Simulation summary

CuAu-I ordered In₀.₅Ga₀.₅As, pair made of a substitutional Te impurity at the As site and a substitutional Be impurity at the Ga site, mostly random alloy modeled as a (001) monolayer superlattice of In and Ga, 0 charge state, Cs point symmetry; r2SCAN meta-GGA; mean Be–As distance over 3 neighbors of the defect Be atom in a 64-site cell with one k-point: 2.293 Å; total spin magnetic moment: 0 μB